Within HSE06, Ga on Ge's site in α-quartz GeO2 (space group P3121) is found to have a shortest Ga–O separation, defect charge +3 of 1.76 angstrom, a Ga dopant offset from the lattice site at q = +3 of 2.04 angstrom, a shortest Ga–O separation, defect charge 0 of 1.78 angstrom, a Ga dopant offset from the lattice site at q = 0 of 0.28 angstrom, a shortest Ga–O separation, defect charge -1 of 1.82 angstrom and a Ga dopant offset from the lattice site at q = -1 of 0.06 angstrom.
Gallium on the hafnium site (Ga$_{\mathrm{Hf}}$) in ordered Hf$_{0.5}$Zr$_{0.5}$O$_{2}$ (space group P2$_{1}$, no. 4) (ordered phase of the alloy) was studied in r2SCAN (remark: this charge state isn't settled), where its shortest Ga–O separation, defect charge -3 equals 2.12 angstrom and its Ga dopant offset from the lattice site at q = -3 equals 0.16 angstrom.
Gallium on the barium site (Ga$_{\mathrm{Ba}}$) in tetragonal perovskite barium titanate was studied in HSE06 (remark: the perfect host is probably unstable at 0 K), where its shortest Ga–O separation, defect charge +1 equals 1.89 angstrom, its Ga dopant offset from the lattice site at q = +1 equals 1.33 angstrom, its shortest Ga–O separation, defect charge -1 equals 2.43 angstrom and its Ga dopant offset from the lattice site at q = -1 equals 0.39 angstrom.
Within DD-RSH-CAM, gallium on the titanium site (Ga$_{\mathrm{Ti}}$) in tetragonal lead titanate (remark: this charge state isn't settled) is found to have a shortest Ga–O separation, defect charge +1 of 1.87 angstrom, a Ga dopant offset from the lattice site at q = +1 of 0.13 angstrom, a shortest Ga–O separation, defect charge -1 of 1.82 angstrom and a Ga dopant offset from the lattice site at q = -1 of 0.09 angstrom.
Within r2SCAN, Ga on Sn's site in rutile SnO2 (space group P42/mnm) is found to have a shortest Ga–O separation, defect charge +1 of 1.87 angstrom, a Ga dopant offset from the lattice site at q = +1 of 0.31 angstrom, a shortest Ga–O separation, defect charge 0 of 1.93 angstrom and a Ga dopant offset from the lattice site at q = 0 of 0.14 angstrom.